First-principles data

TaO(AsO4) (P2_12_12_1) by r²SCAN => E_form -2.22 eV atom⁻¹
CuO (Pbam) by r2SCAN+U => E_form -0.79 eV atom⁻¹ [experiment: CuO (tenorite, C2/c): formation enthalpy = -157.3 kJ/mol, or -0.8152 eV/atom (298 K)]